(1 1 0)-oriented tetragonal intermetallic Ti2TaFe surface (P4/mmm), 12.6 Å film by HSE06 hybrid DFT => work function 4.4 eV
tetragonal intermetallic Mn4Co3Ni (I4/mmm) by PET-OMat-S (machine-learned potential) => lowest optical phonon at the zone centre (negative if imaginary) 185.1 cm⁻¹
hexagonal Mn4AlSnC2 (manganese aluminum tin carbide) (P-6m2), (11-20)-oriented surface, 5.9 Å film by HISS (remark: not the ground state) => calculated band gap 0.0 eV
monoclinic Ta2ZnBrCl5 (Cm) by r²SCAN+D3(BJ) => formation energy -1.2 eV/atom
orthorhombic intermetallic TaW3Mo4 (Pmmm), vanadium incorporated on the W sublattice (site 2 of 2), 1 in 12 by HSE06 hybrid DFT => substitution energy -0.3 eV
hexagonal intermetallic CaHgSn (P63mc) by PET-OMat-S (machine-learned potential) => formation energy -0.5 eV/atom
orthorhombic BaPdS2 (barium palladium sulfide) (Cmcm) by r2SCAN meta-GGA => calculated band gap 0.4 eV
tetragonal Rb2TlFeO4 (rubidium thallium iron oxide) (I-4) by PBEsol0 (remark: not the ground state) => largest spin moment on one atom 4.065 μB
quartz-type GeO2, W incorporated on the Ge sublattice, 1 in 9 by DFT (PBEsol) (remark: doubtful: the moment doesn't fit the electron count, so bands are partly filled on this k-mesh) => net spin moment of the cell 1.29 μB, largest spin moment on one atom 0.493 μB
hexagonal Mg2Ge3O8 (P63mc), neutral Li at an interstitial site, 26-atom cell, from the pure elements by HSE06 hybrid DFT (remark: doubtful: it includes the strain energy of another functional's geometry) => formation energy 0.2 eV
LaOs2B2 (Fddd), Ga substituting for B, 1 in 12 by HSE06 hybrid DFT => density of states within about 0.4 eV of the Fermi level 0.312 states/eV per atom
trigonal intermetallic Mg3RhPt2In3 (P31m), neutral In on the Pt site, 54-atom cell by DFT (PBEsol) => mean outward shift of the defect site's first shell of neighbours 0.103 Å, largest shift of a host atom 0.174 Å
Hf3TiNi2Si4 (Amm2) by HISS => calculated band gap 0.0 eV
Cu2C3S3 (P-1), Zn substituting for Cu (site 3 of 3), 1 in 8 by DFT (PBEsol) => substitution energy -0.4 eV
(0001)-oriented rhombohedral intermetallic MnFe2Ni2 surface (R-3m), 12.0 Å film by PET-OMat-S (machine-learned potential) => surface energy 2.3 J/m2
(1 0 0)-oriented tetragonal intermetallic Sc2Zn2Al surface (P4/mbm), 6.7 Å film by DFT (PBEsol) (remark: doubtful) => density of states within about 0.2 eV of the Fermi level 0.965 states/eV per atom
NaH (Fm-3m), neutral H vacancy, 54-atom cell, H-rich by r2SCAN meta-GGA => formation energy 1.3 eV
monoclinic intermetallic MnCo3Ni6 (P21/m) by HSE06 hybrid DFT (remark: doubtful: the run may have ended in a false, metastable or unconverged electronic or spin state) => density of states within about 0.4 eV of the Fermi level 0.316 states/eV per atom, spin polarisation near the Fermi level -35.85 %
MoNi2 (Cmcm), (001) surface, 10.4 Å film by MS1 => work function 5.0 eV
hexagonal intermetallic Hf2Cr3Ir (P63/mmc) by HSE06 hybrid DFT => elastic constant C33 340.5 GPa, elastic constant C44 72.03 GPa, Poisson's ratio (Hill average) 0.381
trigonal BaIrSbO6 (P312) by r2SCAN meta-GGA (remark: doubtful) => electron effective mass 3.36 m_e
trigonal Sc3Cu3SiGe2 (P31m), Zn incorporated on the Cu sublattice, 1 in 9 by vdW-DF-C09 => density of states within about 0.4 eV of the Fermi level 0.279 states/eV per atom
(1 0 0)-oriented tetragonal intermetallic Y2Pt2Bi surface (P4/mbm), 7.9 Å film by HSE06 hybrid DFT => work function 3.4 eV
MnNi14As (P4/mmm) by PBEsol+DMFT => largest lasting moment of a d shell in the paramagnet 3.572 μB, largest instantaneous moment of a d shell 3.729 μB